Within a mean-field microkinetic model on rev-vdW-DF2 (worse than guessing on published processes), thermal ALD of ruthenium films on Ru(0001) from the trimethylenemethane complex Ru(tmm)(CO)3 with H2 as the second reactant (doses: 10 Pa for 2 s then 100 Pa for 10 s, with 5 s purges, tmm: trimethylenemethane) (remark: this model missed its lab check; the model has no sink for the precursor's carbon, so any that stays limits growth; no growth of Ru, with solid C favoured; that may be false, as this functional puts deposition too far uphill; not yet steady) is found to have a net Ru loading per cycle at T = 100 °C of 0.044 atoms/nm².